HgZnBe₂Te₄ (#7) | hybrid DFT (HSE06) | hole Fermi surface complexity factor (HSE06): 1.0 | HSE06 hole effective mass along the lightest direction: 0.28 m0 | HSE06 hole effective mass along the heaviest direction: 0.93 m0 | smallest HSE06 direct gap between the top two valence bands near the band edge: 0.07 eV | assured valence-band Fermi surface complexity factor N_v*K* from HSE06: 1.0 | assured valence-band density of states effective mass at the HSE06 level: 0.40 m0